{"formula": "C20H17N3O3", "sg": "P1", "xc": "HSE06", "calculated min. direct gap [eV]": 4.17, "calculated energy gap including spin-orbit interaction [eV]": 4.16}
{"formula": "Y3BC3", "sg": "Cmcm", "xc": "r2SCAN", "ε2^inter(0.5 eV)": 5.5, "ε2^inter(0.75 eV)": 5.4, "ε2^inter(1 eV)": 8.8, "ε2^inter(1.25 eV)": 11, "ε2^inter(1.5 eV)": 11, "ε2^inter(2 eV)": 8.0}
{"formula": "Ba3Ag2Au4", "sg": "C2/m", "xc": "r2SCAN", "bare Drude plasma energy [eV]": 3.73, "lowest of the three principal unscreened plasma energies [eV]": 2.91, "lowest-energy plasmon [eV]": 7.27, "plasmonic figure of merit −ε′/ε″ at 633 nm": 0.27, "opaque-surface solar absorptance α_sol [%]": 50, "VLT (10 nm film) [%]": 40}
{"formula": "Ca2Rh5B2Sb", "sg": "P4/mbm", "xc": "r2SCAN", "mean Bader charge on calcium atoms [e]": 1.32, "mean Bader charge on rhodium atoms [e]": -0.52, "mean Bader charge on boron atoms [e]": -0.11, "mean Bader charge on antimony atoms [e]": 0.17}